compound & symmetry & system & method & result \\
\hline
Mn5SbO12 & C2/m & +2.4% biaxial strain in the (001) plane & PBE+D3(BJ) & net spin moment 0.78 μB per atom \\
HfZrGe$_{2}$O$_{8}$ & I$\bar{4}$m2, #119 & - & GGA-PBEsol & atomic volume 11.6 Å3/atom \\